Computed values

Task: estimate the transition-state theory on HSE06-D3(BJ)//r2SCAN+rVV10 result for the reaction HfCpCl3 → Hf(C5H5)Cl2* + Cl* (with one of the surface's OH pulled off it and onto the Hf in the product's settled form; HfCpCl3 = trichloro(cyclopentadienyl)hafnium) on OH-terminated amorphous Al2O3 (7.2 OH nm⁻²) (supercell area 1.11 nm², p_gas = 10 Pa) (remark: r2SCAN+rVV10 missed its lab check on sticking probabilities; includes a surface proton's move; one patch of a glass that a learned potential made; other bonds change too; the product can fall back, so it assumes a further step that takes 1 s; the saddle may be that of another motion; the slab has a lower form).
Answer: log10(net TOF / s⁻¹) at 150 °C, without competing reactions -5.2, log10(net TOF / s⁻¹) at 250 °C, without competing reactions -4.3, log10(net TOF / s⁻¹) at 350 °C, without competing reactions -3.7 and log10(net TOF / s⁻¹) at 450 °C, without competing reactions -4.6

Q: What does transition-state theory on rev-vdW-DF2//r2SCAN+rVV10 give for the reaction O-H* + HfCp2Cl2 → O-Hf(C5H5)2Cl* + HCl (HfCp2Cl2 = dichlorobis(cyclopentadienyl)hafnium) on methylated amorphous SiO2 (a model of SiOCH), with 2.8 Si-CH3 and 1.4 OH per nm² (1.45 nm² cell, gas at 10 Pa) (remark: this method missed its lab check on sticking probabilities; one patch of a glass that a learned potential made; the slab may have a lower form)?
A: The log10(net TOF / s⁻¹) at 150 °C, without competing reactions is -1.1, the log10(net TOF / s⁻¹) at 250 °C, without competing reactions is -1.4, the log10(net TOF / s⁻¹) at 350 °C, without competing reactions is -1.6 and the log10(net TOF / s⁻¹) at 450 °C, without competing reactions is -1.8.

Task: estimate the transition-state theory on r2SCAN+rVV10 result for the reaction Ru(EtCp)2 → C14H17Ru* + H* (by C-H scission; Ru(EtCp)2 = bis(ethylcyclopentadienyl)ruthenium) on (0001) surface of ruthenium with all fcc hollow sites occupied by hydrogen atoms (supercell area 1.01 nm², p_gas = 10 Pa) (remark: this method missed its lab check on sticking probabilities; another reaction may be faster; assumes that the H is carried off).
Answer: log10(net TOF / s⁻¹) at 150 °C, without competing reactions -9.1, log10(net TOF / s⁻¹) at 250 °C, without competing reactions -7.6, log10(net TOF / s⁻¹) at 350 °C, without competing reactions -6.5 and log10(net TOF / s⁻¹) at 450 °C, without competing reactions -5.7

Q: What does transition-state theory on rev-vdW-DF2//r2SCAN+rVV10 give for the reaction Mo(CO)6 → Mo(CO)5* + CO at a full inhibitor layer of 1,2,4-triazole (bound by triazole + NH2* → C2H2N3* + NH3; 3.4 per nm²), less one molecule per cell, on amorphous Si3N4 film surface with NH2 and NH site densities of 4.3 and 4.3 nm⁻², respectively (supercell area 1.16 nm², p_gas = 10 Pa) (remark: not checked against measurements; its edge-sharing tetrahedra may be unusually reactive; one patch of a glass that a learned potential made; the slab has a lower form; with estimated vibrations)?
A: The log10(net TOF / s⁻¹) at 150 °C, without competing reactions is -13.4, the log10(net TOF / s⁻¹) at 250 °C, without competing reactions is -10.9 and the log10(net TOF / s⁻¹) at 350 °C, without competing reactions is -9.2.

Task: estimate the transition-state theory on optB88-vdW//r2SCAN+rVV10 result for the reaction Mo(PhEt)2 → C16H19Mo* + H* (by C-H scission; Mo(PhEt)2 = bis(ethylbenzene)molybdenum) at a full inhibitor layer of butylphosphonic acid (bound by BuPO3H2 → PC4H10O3* + ½ H2; 5.9 per nm²), less one molecule per cell, on Mo(110) (clean surface) (supercell area 1.54 nm², p_gas = 10 Pa) (remark: not checked against measurements; a structure isn't fully relaxed; from a constrained structure, not a true saddle; the final products' energy is unknown; the reference layer relaxed to a lower form; with estimated vibrations).
Answer: log10(net TOF / s⁻¹) at 150 °C, without competing reactions -51.1, log10(net TOF / s⁻¹) at 250 °C, without competing reactions -41.8 and log10(net TOF / s⁻¹) at 350 °C, without competing reactions -35.4

Task: estimate the transition-state theory on r2SCAN+rVV10 result for the reaction O-H* + HfI4 → O-HfI3* + HI at a full inhibitor layer of butylphosphonic acid (bound by BuPO3H2 + OH* → PC4H10O3* + H2O; 3.3 per nm²), less one molecule per cell, on OH-terminated amorphous HfO2 (6.7 OH nm⁻²) (supercell area 1.19 nm², p_gas = 10 Pa) (remark: not checked against measurements; from a constrained structure, not a true saddle; one patch of a glass that a learned potential made; the products lie above the transition state; with estimated vibrations).
Answer: log10(net TOF / s⁻¹) at 150 °C, without competing reactions 0.4, log10(net TOF / s⁻¹) at 250 °C, without competing reactions 2.8 and log10(net TOF / s⁻¹) at 350 °C, without competing reactions 2.6

Q: What does transition-state theory on r2SCAN+rVV10 give for the reaction AlMe2(OiPr) → AlMe(OiPr)* + Me* (AlMe2(OiPr) = isopropoxodimethylaluminium) at a full inhibitor layer of butanethiol (bound by BuSH → C4H9* + S* + ½ H2; 2.7 per nm²) on W(110) (clean surface) (supercell area 1.48 nm², p_gas = 10 Pa) (remark: not checked against measurements; from a constrained structure, not a true saddle; the inhibitors move aside, over an unknown barrier; the product can fall back, so it assumes a further step that takes 1 s; the top may be a constrained point on the way into the layer; with estimated vibrations)?
A: The log10(net TOF / s⁻¹) at 150 °C, without competing reactions is -4.6, the log10(net TOF / s⁻¹) at 250 °C, without competing reactions is -6.7 and the log10(net TOF / s⁻¹) at 350 °C, without competing reactions is -8.2.

Q: What does transition-state theory on r2SCAN+rVV10 give for the reaction O-H* + HfCl4 → O-HfCl3* + HCl at a full inhibitor layer of bis(dimethylamino)dimethylsilane (bound by SiMe2(NMe2)2 + H* → SiC4H12N* + C2H7N; 2.3 per nm²), less one molecule per cell, on hydroxylated m-ZrO2(-111) surface (4.5 bridging OH/nm²) (supercell area 1.33 nm², p_gas = 10 Pa) (remark: not checked against measurements; with estimated vibrations)?
A: The log10(net TOF / s⁻¹) at 150 °C, without competing reactions is -0.4, the log10(net TOF / s⁻¹) at 250 °C, without competing reactions is 2.2 and the log10(net TOF / s⁻¹) at 350 °C, without competing reactions is 3.7.